Computed values

At the mBEEF level, LiMnAsO5 (space group P-1) shows a largest local spin magnetic moment μ_spin of 2.677 Bohr magnetons.
According to HSE06, Al-site Sn (SnAl) (6-fold site) in Sc3Cu2Al7 (space group C2/m, monoclinic) (on 1 of 21 sublattice sites) has a mean density of states in a window of roughly ±0.4 eV centred on E_F of 0.302 states/eV per atom.
According to r2SCAN, the (010) face of UReB4 (space group Cmmm, orthorhombic) (slab thickness = 13.9 Å) has an average nearest-neighbour interatomic distance of 1.987 Å, a vertical distance between the film's topmost and bottommost nuclei of 12.77 Å and a shortest nearest-neighbor distance of 1.731 Å.
According to LDA, YPtP (space group P-6m2, hexagonal) has a mean density of states in a window of roughly ±0.2 eV centred on E_F of 0.395 states/eV per atom and a Fermi velocity averaged over the Fermi surface of 5.250 10⁵ m/s.
According to GAM, Mo substituting for Ta in M'-YTaO4 (space group P2/c) (1 in 4) has a net spin magnetization integrated over the cell of 1 Bohr magnetons and a largest local spin magnetic moment μ_spin of 0.831 Bohr magnetons.
According to HSE06, a neutral Ca vacancy defect (VCa) (6-fold site) in Ca3Pd2 (space group P4/mbm, tetragonal) (30-atom simulation cell) has a mean density of states in a window of roughly ±0.4 eV centred on E_F of 0.402 states/eV per atom.
According to optPBE-vdW, the (001) face of W3GaAl3Ge2 (space group C2, monoclinic) (slab thickness = 13.3 Å) has a work function Φ of 4.49 eV.
According to SevenNet-l3i5 (machine-learned potential), Ta2RuCo5 (space group Cmmm, orthorhombic) has a volume of 12.6 Å³/atom.